## GeSnI4, two-dimensional crystal, +1.5% biaxial strain in its plane
HSE06+D3(BJ) results
electron affinity (EA): 3.94 eV

## InTe (indium telluride), two-dimensional crystal, on the lattice of InSe
PBE0@PBE results
electron affinity (EA): 3.21 eV

## HfTiS6 (hafnium titanium sulfide), two-dimensional crystal, +2% biaxial strain in its plane
hybrid DFT (HSE06) results
remark: doubtful
electron affinity (EA): 4.79 eV

## InSe, sheet
PBE0@PBE results
electron affinity (EA): 4.05 eV